Calculated properties

DFT (r2SCAN) predicts that Zr at the Σ27 (115)[1-10] symmetric tilt grain boundary in fcc Cu (substituting on the most compressed Cu site, one solute atom per 1.00 nm²) (remark: this method missed its lab check) has a segregation energy from a substitutional site in bulk Cu (negative if bound) of 0.46 eV. DFT (PBEsol) predicts that Ni at the coincidence interface of Cu(111) with N-terminated wurtzite AlN(000-1) (one solute atom per 0.72 nm², matched at 13:9 surface cells, rotated by 13.9°, AlN strained by -2.2% and -2.2%) (remark: not checked against measurements; an idealized interface, with no sites tried inside the AlN; the cell's two interfaces act on each other across the thin layer) has a segregation energy from a substitutional site in bulk Cu (negative if bound) (most stable site) of -0.05 eV. DFT (r2SCAN) predicts that Ti at the Cu(111)/B1-TaN(111) CSL interface (Ta termination) (substituting on the most open Cu site, one solute atom per 0.72 nm², matched at 13:9 surface cells, rotated by 13.9°, TaN strained by -2.3% and -2.3%) (remark: not checked against measurements; an idealized interface, with no sites tried inside the TaN; the partner has distorted) has a segregation energy from a substitutional site in bulk Cu (negative if bound) of -0.39 eV.